Calculated properties

We ran r2SCAN on the point defect P$_{S}$ (site 3 of 4) in trigonal hafnium zirconium sulfide (HfZrS$_{4}$) (P$\bar{3}$m1, no. 164) (1 of 24 replaced) (remark: doubtful: the moment doesn't fit the electron count, so bands are partly filled on this k-mesh) and found that its net spin magnetization integrated over the cell is 0.625 Bohr magnetons and its maximum spin magnetic moment on a single atom is 0.138 Bohr magnetons.
When the point defect B$_{C}$ in monoclinic Na$_{2}$CO$_{3}$ (sodium carbonate) (C2/m, no. 12) (B doping level: 25%) is calculated with r2SCAN+D3(BJ)-ATM, the net spin magnetization integrated over the cell is 1 Bohr magnetons and the maximum spin magnetic moment on a single atom is 0.235 Bohr magnetons.
We ran PBE on a neutral P vacancy (next to 3 Al and 1 In) in In2AlP3 (P3m1) (24-atom cell) (remark: doubtful: the moment doesn't fit the electron count, so bands are partly filled on this k-mesh) and found that its net spin magnetization integrated over the cell is 0.778 Bohr magnetons and its maximum spin magnetic moment on a single atom is 0.045 Bohr magnetons.
We ran PBE+rVV10L on S substituting for N (next to 1 Ge and 2 Si) in GeSiN2O (P21) (12.5% S) and found that its net spin magnetization integrated over the cell is 1 Bohr magnetons and its maximum spin magnetic moment on a single atom is 0.283 Bohr magnetons.
We ran LDA on the point defect Al$_{Ni}$ in rhombohedral Pd-Ni compound PdNi (R$\bar{3}$m, no. 166) (Al doping level: 6.25%) (remark: doubtful) and found that its net spin magnetization integrated over the cell is 14.04 Bohr magnetons.
When the neutral point defect V$_{Cu}$ (site 2 of 2) in tetragonal copper gallium aluminum sulfide (Cu$_{2}$GaAlS$_{4}$) (I$\bar{4}$, no. 82) (32-atom supercell at +2.25% (001) epitaxial strain) is calculated with PBE+D3(BJ) (remark: doubtful: the moment doesn't fit the electron count, so bands are partly filled on this k-mesh), the net spin magnetization integrated over the cell is 0.884 Bohr magnetons and the maximum spin magnetic moment on a single atom is 0.084 Bohr magnetons.
We ran PBE+D3 on O substituting for N in Al2NP (P3m1) (1 in 9) (remark: doubtful) and found that its net spin magnetization integrated over the cell is 0.000 Bohr magnetons and its maximum spin magnetic moment on a single atom is 0.000 Bohr magnetons.
When the point defect Bi$_{Sn}$ (next to 3 S and 3 Se) in trigonal PbSSe$_{2}$Sn$_{2}$ (P3m1, no. 156) (Bi doping level: 25%) is calculated with r2SCAN (remark: doubtful), the net spin magnetization integrated over the cell is 0.221 Bohr magnetons and the maximum spin magnetic moment on a single atom is 0.022 Bohr magnetons.
When the neutral point defect V$_{C}$ (next to 4 Ge) in trigonal C$_{2}$GeSi (P3m1, no. 156) (32-atom supercell at -1% (0001) epitaxial strain) is calculated with LDA (remark: doubtful), the net spin magnetization integrated over the cell is 0.386 Bohr magnetons and the maximum spin magnetic moment on a single atom is 0.058 Bohr magnetons.
We ran PBEsol on the point defect As$_{O}$ (site 2 of 3) in orthorhombic O$_{8}$Si$_{3}$Ti (Immm, no. 71) (1 of 24 replaced) and found that its net spin magnetization integrated over the cell is 1 Bohr magnetons and its maximum spin magnetic moment on a single atom is 0.282 Bohr magnetons.
We ran r2SCAN on the point defect N$_{O}$ (next to 1 Mo) in tetragonal tungsten molybdenum oxide (WMoO$_{6}$) (P4/nmm, no. 129) (1 of 24 replaced) (remark: doubtful: the moment doesn't fit the electron count, so bands are partly filled on this k-mesh) and found that its net spin magnetization integrated over the cell is 0.778 Bohr magnetons and its maximum spin magnetic moment on a single atom is 0.268 Bohr magnetons.
When the neutral point defect V$_{Zn}$ in orthorhombic magnesium zinc oxide (Mg$_{2}$ZnO$_{3}$) (Immm, no. 71) (30-atom supercell under +1.5% (001) biaxial strain ({110} of the parent cubic lattice)) is calculated with PBE, the net spin magnetization integrated over the cell is 1.99 Bohr magnetons and the maximum spin magnetic moment on a single atom is 0.159 Bohr magnetons.
When the neutral point defect V$_{Rb}$ in vacancy-ordered double perovskite rubidium hexachlorostannate (Fm$\bar{3}$m, no. 225) (36 atoms/cell) is calculated with PBE+D3(BJ) (remark: doubtful), the net spin magnetization integrated over the cell is 0.000 Bohr magnetons and the maximum spin magnetic moment on a single atom is 0.000 Bohr magnetons.
We ran PBEsol on the neutral point defect V$_{Mn}$ in cubic magnesium manganese oxide (Mg$_{3}$MnO$_{4}$) (Pm$\bar{3}$m, no. 221) (32 atoms/cell) (remark: doubtful: the moment doesn't fit the electron count, so bands are partly filled on this k-mesh) and found that its net spin magnetization integrated over the cell is 3.164 Bohr magnetons and its maximum spin magnetic moment on a single atom is 4.129 Bohr magnetons.
When the point defect C$_{N}$ (next to 2 In and 4 Sc) in tetragonal scandium indium nitride (ScInN$_{2}$) (P4/mmm, no. 123) (1 of 16 replaced) is calculated with HSE06 (remark: doubtful), the net spin magnetization integrated over the cell is 0.498 Bohr magnetons and the maximum spin magnetic moment on a single atom is 0.171 Bohr magnetons.
When the neutral point defect V$_{In}$ (next to 1 As and 3 Sb) in monoclinic As$_{3}$Ga$_{2}$In$_{3}$Sb$_{2}$ (Cm, no. 8) (30 atoms/cell) is calculated with PBEsol (remark: doubtful), the net spin magnetization integrated over the cell is 0.332 Bohr magnetons and the maximum spin magnetic moment on a single atom is 0.036 Bohr magnetons.